Compound, Symmetry, Theory, Total magnetic moment per atom [μ_B/atom]
monoclinic SbPO₄ (antimony(III) phosphate), C2/c, r2SCAN, 0.00
ScGaO3, P63cm, r2SCAN, 0.00
monoclinic Li-Rh-Pt-Ga compound Li₁₁Rh₇Pt₄Ga₂₂, C2/m, r2SCAN, 0.00
Cu2Zn8S9, P3m1, r2SCAN, 0.00
orthorhombic RuP (ruthenium monophosphide), Pnma, r2SCAN, 0.00
CsCu4Au6, P4/mmm, PBE, 0.00
GaCl2, Pnna, r2SCAN+rVV10, 0.00
tetragonal zirconium trialuminide, -, r2SCAN, 0.00